LDA predicts that PtNiF6 (space group R-3) (remark: doubtful) has an electron effective mass of 6.36 m_e. PBE gives Ga2PbO4 (space group Cc) (-1.5% biaxial strain in the (001) plane) (remark: doubtful) an electron effective mass of 1.02 m_e. LDA predicts that SnZnO2 (space group P4mm) has an electron effective mass of 0.47 m_e. vdW-DF-C09 predicts that Mg3ZnO4 (space group C2/m) (-1.2% biaxial strain in the (001) plane) has an electron effective mass of 0.31 m_e.